At the DFT-r2SCAN level, La2S2Se (space group Immm) shows a lattice constant a of 4.338 Å, a lattice constant b of 5.568 Å, a lattice constant c of 13.84 Å, a density of 4.182 g/cm³, a mean distance to the nearest neighbour of 2.909 Å and a mean distance from Se to its 4 nearest neighbours of 3.063 Å. At the DFT-PBEsol level, BSiPN4 (space group R3) shows a mean electron effective mass of 1.55 electron masses. At the optB88-vdW level, the Au-Cd compound AuCd₄ (space group I4/mmm) shows a volume of 21 Å³ per atom. According to TPSS, In3AlSb2As2 (space group R3m) has a density of states within about 0.2 eV of the Fermi level of 0.033 states/eV per atom. At the r2SCAN+rVV10 level, CsCdTlCl₆ (cesium cadmium thallium chloride) (space group P312) (biaxially strained by +1.5% in the (0001) plane) shows an energy relative to the unstrained cell of 1.235 meV/atom and a mean in-plane stress, positive in tension of 0.399 GPa. According to DFT-HSE06, Sc₃Pd₂Mg₃Si (scandium palladium magnesium silicide) (space group P-62m) has a formation energy of -0.6 eV per atom. At the DFT-r2SCAN level, In2Ga3As4Sb (space group R3m) (+2% biaxial strain in the (0001) plane) shows a lattice constant a of 4.276 Å, a lattice constant c of 51.31 Å, a density of 5.274 g/cm³, a mean distance to the nearest neighbour of 2.553 Å, a shortest distance from Sb to its first shell of neighbours of 2.655 Å and a longest distance from Sb to its first shell of neighbours of 2.741 Å. According to DFT (LDA), CSi₃ (space group P-3m1) has a density of states within about 0.2 eV of the Fermi level of 0.208 states/eV per atom. According to DFT-r2SCAN, Mn₃HgTe₄ (manganese mercury telluride) (space group Pm) (remark: not the ground state) has a largest spin moment on one atom of 4.623 μB. At the HISS level, ZrNiSi (zirconium nickel silicide) (space group Imma) shows a volume of 14 Å³ per atom. At the AM05 level, V₃B₄ (vanadium boride) (space group Immm) (uniaxially strained by +2% along [100]) shows a computed band gap of 0.0 eV. At the DFT-PBEsol level, the Ba-Pd-Zn-Al compound BaPdZnAl (space group R3m) shows a lattice constant a of 4.354 Å, a lattice constant c of 17.55 Å, a density of 5.812 g/cm³ and a mean distance to the nearest neighbour of 2.757 Å. According to mBEEF, Lu₂N (lutetium nitride) (space group R-3m) (at the lattice parameters of Sc₂N) has a computed band gap of 0.0 eV. According to DFT-HSE06, the Ti-Ta-Zn compound TiTaZn₄ (space group P4/mmm) has a bulk modulus of 116 GPa. At the PET-MAD-S 1.6 (machine-learned potential) level, HgCd₂ZnTe₄ (mercury cadmium zinc telluride) (space group I-4) shows a shear modulus (Hill average) of 15.73 GPa, a Young's modulus (Hill average) of 41.79 GPa, an elastic constant C11 of 53.37 GPa, an elastic constant C12 of 34.04 GPa, an elastic constant C13 of 34.34 GPa and an elastic constant C33 of 53.02 GPa. According to DFT-HSE06, the Rh-In compound RhIn (space group P2₁3) has a formation energy of -0.5 eV per atom. At the DFT-PBEsol level, In₂SSe₂ (space group I4₁md) shows an elastic constant C13 of 6.73 GPa, an elastic constant C33 of 31.35 GPa, an elastic constant C44 of 10.58 GPa, a Poisson's ratio (Hill average) of 0.309, a longitudinal speed of sound in a polycrystal of 2.593 km/s and a transverse speed of sound in a polycrystal of 1.364 km/s. According to DFT-r2SCAN, Ti3Mo3AgAl (space group R3) has a density of states within about 0.2 eV of the Fermi level of 1.104 states/eV per atom. According to DFT-PBEsol, platinum monoboride (space group I4/mmm) has a resistivity at 300 K of 9 μΩ cm. According to DFT-HSE06, MgP2O6 (space group C2/m) (remark: without LO-TO splitting) has a highest zone-center phonon frequency of 1304 cm⁻¹. At the DFT-r2SCAN level, ScZrN₂ (scandium zirconium nitride) (space group P4/mmm) shows a density of states within about 0.2 eV of the Fermi level of 0.215 states/eV per atom and a mean Fermi velocity of 8.928 10⁵ m/s. At the r2SCAN+D3(BJ) level, In2Ga2S3Se (space group P3m1) (at 3 GPa) (remark: without LO-TO splitting) shows a highest zone-center phonon frequency of 348 cm⁻¹. According to DFT-PBEsol, Ca2CuAuO4 (space group P4/mmm) has an elastic constant C33 of 153.2 GPa, an elastic constant C44 of 0.84 GPa and a Poisson's ratio (Hill average) of 0.407. According to DFT-PBEsol, YSO (space group Cmce) (remark: without LO-TO splitting) has a highest zone-center phonon frequency of 569 cm⁻¹. At the HISS level, the La-Sc-Ni-Sn compound LaScNi₂Sn₂ (space group P-3m1) shows a lowest optical phonon at the zone centre (negative if imaginary) of 94.48 cm⁻¹. According to evGW0@PBEsol, CaTl₂I₄ (calcium thallium iodide) (space group C2/m) (uniaxially strained by -3.6% along [010]) has a computed smallest direct gap of 4.152 eV. At the MS1 level, ordered AlP₀.₅Sb₀.₅ (space group R3m) (biaxially strained by -4.5% in the (10-10) plane) shows a volume of 23 Å³ per atom. According to DFT-PBEsol, Y₂In₃Ga₃N₈ (yttrium indium gallium nitride) (space group P3m1) (remark: doubtful) has a static dielectric constant of 14. According to DFT-PBEsol, the Pt-Pd-In compound PtPd₂In (space group P4/mmm) has a lowest optical phonon at the zone centre (negative if imaginary) of 111.1 cm⁻¹. According to OFR2, the Zr-V-Al compound ZrVAl₂ (space group I4/mmm) (remark: doubtful: it includes the strain energy of another functional's geometry) has a formation energy of -0.3 eV per atom. At the vdW-DF2 level, Ta2CSn (space group R-3m) shows a formation energy of -0.1 eV per atom. According to MACE-MPA-0 (machine-learned potential), CsRbNa₂Ti₂O₆ (space group Amm2) (uniaxially strained by +1.2% along [100]) has a volume of 16 Å³ per atom.